DFT results

## tetragonal (P42/nmc) ZrO2 with N on 3.12% of the anion sites and Cl on 3.12% of the anion sites, stress-free, Zr32O60N2Cl2 cell
LDA results
remark: not checked against measurements; the tetragonal cell is distorted, and is tetragonal only on average
theoretical E_g (counting any defect levels): 3.49 eV

## polar orthorhombic (Pca21) HfO2 with Sc on 6.25% of the cation sites and compensating vacancies on 1.56% of the O sites, (001) film at +3% biaxial strain, one quasi-random Hf30Sc2O63 cell, lowest unconstrained path found for polarization reversal in 32 formula units
HSE06 on r2SCAN+rVV10 geometries results
theoretical E_g (at the transition state): 5.18 eV

## La-doped tetragonal HfO₂ (P42/nmc, 6.25% cation substitution, 1.56% of O sites vacant for charge compensation) with dopants sequentially filling adjacent cation planes perpendicular to the b axis of the polar phase, no external stress, supercell composition Hf₃₀La₂O₆₃
HSE06 results
remark: not checked against measurements; the tetragonal cell is distorted, and is tetragonal only on average
theoretical E_g (counting any defect levels): 5.78 eV

## wurtzite AlN with Zn on 16.7% of the cation sites and Ti on 16.7% of the cation sites, (0001) film at +1% biaxial strain, one quasi-random Al32Zn8Ti8N48 cell, uniform polarization reversal through the layered hexagonal structure
HSE06 on r2SCAN+rVV10 geometries results
theoretical E_g (at the transition state): 1.38 eV

## polar orthorhombic (Pca21) HfO₂ with Y on 12.5% of the cation sites and compensating vacancies on 3.12% of the O sites, (111) film, -2% epitaxial strain, one Hf₂₈Y₄O₆₂ SQS supercell
HSE06 on r2SCAN+rVV10 geometries results
remark: not checked against measurements
theoretical E_g (counting any defect levels): 5.49 eV

## polar orthorhombic (Pca21) ZrO2 with Be on 3.12% of the cation sites and compensating vacancies on 1.56% of the O sites, (111) film at 0% biaxial strain, one quasi-random Zr31BeO63 cell, uniform polarization reversal through the tetragonal structure
HSE06 on r2SCAN+rVV10 geometries results
theoretical E_g (at the transition state): 5.55 eV

## a 6-layer stack of WSe2 in AbA CaC AbA BcB CaC AbA stacking, sites lettered from the bottom, anions in capitals
rev-vdW-DF2 with spin-orbit coupling results
remark: not checked against measurements
theoretical E_g: 0.80 eV

## layered hexagonal (held flat) AlN with Be on 12.5% of the cation sites and Ti on 12.5% of the cation sites, stress-free, one quasi-random Al36Be6Ti6N48 cell
HSE06 on r2SCAN+rVV10 geometries results
remark: this method missed its lab check
theoretical E_g (counting any defect levels): 2.08 eV

## polar α-In₂Se₃-type monolayer Al₂Se₃ covered with a monolayer of ZrS₂, 1×1 ZrS₂ overlayer on the sixfold side of a 1×1 polar layer strained to match it, polarization directed away from the overlayer
rev-vdW-DF2 results
remark: not checked against measurements
theoretical E_g: 0.94 eV

## Mg/Ge co-doped rocksalt GaN with 12.5% Mg and 12.5% Ge on the cation sites, σ = 0, single SQS configuration, Ga₃₆Mg₆Ge₆N₄₈
HSE06 on r2SCAN+rVV10 geometries results
remark: this method missed its lab check
theoretical E_g (counting any defect levels): 2.07 eV

## antipolar orthorhombic (Pbca) Hf₀.₅Zr₀.₅O₂ doped with 12.5 cat.% La, charge-compensated by oxygen vacancies on 3.12% of the O sites, lattice-matched to the polar phase's (111) plane under -2% biaxial strain, own minimum-energy orientation, cation disorder from a single Hf₁₄Zr₁₄La₄O₆₂ SQS
HSE06 on r2SCAN+rVV10 geometries results
remark: not checked against measurements
theoretical E_g (counting any defect levels): 5.41 eV

## perovskite BaTiO₃ with 1 Ti replaced by Zn and 2 Ba by La in a supercell of 8 formula units, lowest in energy of the arrangements tried, relaxed to σ_ij = 0, Cm space group
PBEsol results
remark: not checked against measurements
theoretical E_g: 1.93 eV